Within HSE06+BSE, BaRuSbO6 (P312) is found to have a binding energy of the lowest direct exciton of 0.951 eV.

orthorhombic intermetallic TaRhCoPt (Pmmm, orthorhombic) (uniaxially strained by -1% along [001]) was studied in DFT-PBEsol, where its density of states within about 0.2 eV of the Fermi level equals 0.528 states/eV per atom, its mean Fermi velocity equals 3.282 10⁵ m/s, its spin polarisation near the Fermi level equals -20.50 %, its largest spin moment on one atom equals 0.655 μB, its magnetocrystalline anisotropy (positive for an easy axis) equals 0.002 meV/atom and its magnetocrystalline anisotropy per volume (positive for an easy axis) equals 0.021 MJ/m³.

Within r2SCAN+SOC, orthorhombic intermetallic AuCu4Mg3Zn (Fmm2, orthorhombic) is found to have a calculated band gap of 0.00 eV.

VPd2 (Immm) (+1% biaxial strain in the (010) plane) was studied in DFT-r2SCAN, where its density of states within about 0.2 eV of the Fermi level equals 0.822 states/eV per atom, its mean Fermi velocity equals 4.011 10⁵ m/s, its energy relative to the unstrained cell equals 1.373 meV/atom and its mean in-plane stress, positive in tension equals 1.491 GPa.